Calculated properties

[DFT-r2SCAN] tetragonal Y2TaNbGe2 [#115]: Y 4d PDOS at EF (states/eV/Y atom) = 0.35, Ta 5d PDOS at EF (states/eV/Ta atom) = 0.44, Nb 4d PDOS at EF (states/eV/Nb atom) = 0.42, Ge 4s PDOS at EF (states/eV/Ge atom) = 0.005, Ge 4p PDOS at EF (states/eV/Ge atom) = 0.060
[DFT-r2SCAN] monoclinic Zr7Bi4 [#12]: Zr 4d PDOS at EF (states/eV/Zr atom) = 0.79, Bi 6s PDOS at EF (states/eV/Bi atom) = 0.006, Bi 6p PDOS at EF (states/eV/Bi atom) = 0.078
[DFT-r2SCAN] tetragonal MgHf2Pd2 [#127]: Hf 5d PDOS at EF (states/eV/Hf atom) = 0.99, Pd 4d PDOS at EF (states/eV/Pd atom) = 0.12
[DFT-r2SCAN] tetragonal BaMgCuGe2 [#119]: Ba 5d PDOS at EF (states/eV/Ba atom) = 0.25, Cu 3d PDOS at EF (states/eV/Cu atom) = 0.12, Ge 4s PDOS at EF (states/eV/Ge atom) = 0.020, Ge 4p PDOS at EF (states/eV/Ge atom) = 0.43
[DFT-r2SCAN] tetragonal Ti2MnAu [#123]: Ti 3d PDOS at EF (states/eV/Ti atom) = 0.76, Mn 3d PDOS at EF (states/eV/Mn atom) = 0.28, Au 5d PDOS at EF (states/eV/Au atom) = 0.12
[DFT-r2SCAN] orthorhombic Sc6Rh2In [#71]: Sc 3d PDOS at EF (states/eV/Sc atom) = 1.13, Rh 4d PDOS at EF (states/eV/Rh atom) = 0.21, In 5s PDOS at EF (states/eV/In atom) = 0.024, In 5p PDOS at EF (states/eV/In atom) = 0.30
[DFT-r2SCAN] orthorhombic Ni14PdCu [#38]: Ni 3d PDOS at EF (states/eV/Ni atom) = 1.12, Pd 4d PDOS at EF (states/eV/Pd atom) = 0.44, Cu 3d PDOS at EF (states/eV/Cu atom) = 0.35
[DFT-r2SCAN] orthorhombic V2B3 [#63]: V 3d PDOS at EF (states/eV/V atom) = 0.88, B 2p PDOS at EF (states/eV/B atom) = 0.051
[r2SCAN+U] monoclinic Sr3TiTa2O9 [#12]: Sr 4d PDOS at EF (states/eV/Sr atom) = 0.033, Ti 3d PDOS at EF (states/eV/Ti atom) = 0.60, Ta 5d PDOS at EF (states/eV/Ta atom) = 0.58, O 2p PDOS at EF (states/eV/O atom) = 0.021
[DFT-r2SCAN] tetragonal HfNb3Mn4 [#123]: Hf 5d PDOS at EF (states/eV/Hf atom) = 0.15, Nb 4d PDOS at EF (states/eV/Nb atom) = 0.20, Mn 3d PDOS at EF (states/eV/Mn atom) = 0.65
[DFT-r2SCAN] TlCuMnTeSe2 [P21/m]: Se 4p PDOS at EF (states/eV/Se atom) = 0.44
[DFT-r2SCAN] tetragonal FeNiIr2 [#139]: Fe 3d PDOS at EF (states/eV/Fe atom) = 0.32, Ni 3d PDOS at EF (states/eV/Ni atom) = 0.49, Ir 5d PDOS at EF (states/eV/Ir atom) = 0.62